| Crystal | Theory | Remark | Result |
|---|---|---|---|
| the reaction CH2C(CH)O* + O* → CH2C(C)O* + OH* on Rh(111) | harmonic transition-state theory on optB88-vdW//rev-vdW-DF2 | the same calculation in rev-vdW-DF2 missed its lab check on barriers | log10 of the site-normalized forward rate constant in s⁻¹ at unit coverages, 200 °C -0.1; log10 of the site-normalized forward rate constant in s⁻¹ at unit coverages, 300 °C 2.2; log10 of the site-normalized forward rate constant in s⁻¹ at unit coverages, 400 °C 3.9; lg(k_rev/s⁻¹) at 300 °C, site-normalised, unit coverages 4.0 |
| the reaction SiH2CH3* → CH3* + SiH2* on Si-terminated IrSi(011) (axes b < a < c) | harmonic transition-state theory on RPBE//rev-vdW-DF2 | - | decadic logarithm of the forward rate coefficient in s⁻¹ at 200 °C 3.1; decadic logarithm of the forward rate coefficient in s⁻¹ at 300 °C 4.8; decadic logarithm of the forward rate coefficient in s⁻¹ at 400 °C 5.9; lg(k_rev/s⁻¹) at 300 °C, site-normalised, unit coverages 2.4 |